DFT results

amorphous SiO2 film surface with an areal OH density of 4.1/nm², reaction [C4H7O2]* + Mo(CO)6 → [C4H7O2]Mo(CO)5* + CO at a full inhibitor layer of butanoic acid (bound by nPrCOOH + OH* → C4H7O2* + H2O; 3.4 per nm²), less one molecule per cell,, 1.45 nm² cell, gas at 10 Pa by transition-state theory on optB88-vdW//r2SCAN+rVV10 (remark: not checked against measurements; a higher saddle may lie on the way; an unconfirmed saddle; one patch of a glass that a learned potential made; the slab has a lower form; with estimated vibrations) -> Arrhenius activation energy of the reaction from the adsorbed state (250 °C) 1.20 eV, log10 of the rate constant of the reaction from the adsorbed state in s⁻¹ (250 °C) 1.5, log10 of the reverse rate constant in s⁻¹ (250 °C) 11.1, log10 of the reaction probability per collision (250 °C) -7.4